Crystal  Symmetry  System  Method  Remark  Average electron effective mass [m_e]
Li<sub>2</sub>PbMgP<sub>2</sub>O<sub>8</sub>  P-3, no. 147  -  GGA-PBE  doubtful  0.72
TlInClBr  P4mm, no. 99  -1% strain applied along the [001] axis  GGA-PBE  -  0.25